Q: What does r2SCAN+rVV10 give for the reaction O-VO(OiPr)2* + H → O-VO(OiPr)* + iPrOH (ligand's removal by a hydrogen atom; following O-H* + VO(OiPr)3 → O-VO(OiPr)2* + iPrOH; the grafted V is bonded to one O of the surface) on hydroxylated α-cristobalite SiO₂(101) with 4.9 single silanols per nm² (1.63 nm² simulation cell)?
A: The q_Bader of the reacting V atom at the TS is 2.23 e, the q_Bader of the reacting O atom at the TS is -1.03 e and the q_Bader of the reacting H atom at the TS is 0.04 e.